{"compound": "GaB3N2P2", "space_group": "Pmm2", "method": "PBE+D3(BJ)", "remark": "doubtful", "lattice parameter b [Å]": 6.701}
{"compound": "CuBiF4", "space_group": "Cmmm", "system": "at 8 GPa", "method": "PBEsol", "lattice parameter b [Å]": 6.825, "lattice parameter c [Å]": 3.845, "calculated density [g/cm3]": 6.939, "average nearest-neighbor distance [Å]": 2.051, "mean distance d_avg of the 6 nearest atoms from the Bi site [Å]": 2.263}